Computed values

[transition-state theory on CCSD(T)//PBE0-D3(BJ)] the gas-phase reaction As(OMe)3 → AsH(OMe)2 + HCHO (remark: not checked against measurements): log10 k∞ (s⁻¹) at 200 °C = -12.7, log10 k∞ (s⁻¹) at 300 °C = -8.2, log10 k∞ (s⁻¹) at 400 °C = -5.0
[r²SCAN] β-Si3N4 (P63/m, #176), complex of Si-site Ti and H at an interstitial site, charge -2, Cs symmetry, atom: the defect's H, with 2 Si, 1 Ti and 3 N as neighbours: largest eigenvalue of the on-site force-constant matrix (all other atoms held fixed) = 10.8 eV/Å², self-force constant along the middle principal axis with the rest of the lattice frozen = 9.32 eV/Å², minimum principal value of the onsite force-constant tensor Φii (all other atoms clamped) = 7.51 eV/Å², H − D isotopic difference in harmonic zero-point vibrational energy (ZPVE) = 85 meV
[r2SCAN-D4//ωB97X-D3(BJ)] dissociative electron attachment to gas-phase MoO2ClBr yielding MoOClBr⁻ + O (remark: not checked against measurements): thermodynamic threshold (T = 0 K) = 4.46 eV
[r²SCAN] rhombohedral YOF (R-3m), La on Y's site (remark: this charge state isn't settled): local magnetic moment on the La atom in charge state +3, within its PAW sphere = -0.01 μ_B, local magnetic moment on the La atom in charge state -1, within its PAW sphere = 0.09 μ_B
[CCSD(T)//ωB97X-D3(BJ)] gas-phase ion-pair dissociation e⁻ + GeOBr → GeO⁺ + Br⁻ + e⁻ (remark: not checked against measurements): thermodynamic threshold (T = 0 K) = 8.53 eV
[r2SCAN-D4//ωB97X-D3(BJ)] gaseous Si(nPr)Cl3, name: trichloro(propyl)silane (remark: not checked against measurements): vertical ionization potential = 10.35 eV, ionization energy (adiabatic) = 9.69 eV, anion VDE = 2.54 eV
[r2SCAN-D4//ωB97X-D3(BJ)] gas-phase dissociation SiMe(NMe2)3 → SiMe(NMe2)2 + NMe2 (remark: not checked against measurements): D_0 = 3.79 eV
[ωB97X-D3(BJ)] TS of the silylation ZnCl2(g) + Si2H6(g) → Zn(SiH3)Cl(g) + SiH3Cl(g), singlet-state reaction: absolute value of the imaginary frequency = 263 cm⁻¹, zinc–silicon interatomic distance for the additional bond joining the reactants = 2.61 angstrom, Mayer bond order of the additional Zn–Si bond between the two reactants = 0.30, net charge of the first reactant fragment from Hirshfeld population analysis = -0.06 e
[CCSD(T)//PBE0-D3(BJ)] the gas-phase reaction BMe2(OiPr) → BHMe2 + Me2CO (remark: not checked against measurements): ΔH‡_298K for a single step = 209.0 kJ/mol
[B2GP-PLYP-D3(BJ)//ωB97X-D3(BJ)] gaseous SnH2(vinyl), name: dihydrido(vinyl)tin (remark: not checked against measurements): vertical ionization potential = 7.71 eV, ionization energy (adiabatic) = 6.94 eV, vertical EA = 1.22 eV, adiabatic electron affinity = 1.84 eV, anion VDE = 2.37 eV
[r²SCAN] amorphous InGaZnO4 (cooled at 270 K/ps), O atom (bonded to 2 In and 1 Zn; 3.04 Å from the defect) at an O vacancy (charge 0; the missing O was bonded to 2 In and 2 Zn; nearest metals Zn at 1.7 Å, In at 1.9 Å, In at 2.1 Å, Zn at 2.6 Å and Zn at 3.2 Å) (remark: such values missed their lab check; a learned potential made the glass): ¹⁷O C_Q = 4.35 MHz, asymmetry parameter of the nuclear quadrupole interaction = 0.60
[ωB97M-V//ωB97X-D3(BJ)] gas-phase bond fission of CH2Cl yielding CHCl + H (remark: not checked against measurements; a ground state's spin is unsure): D_0 = 4.30 eV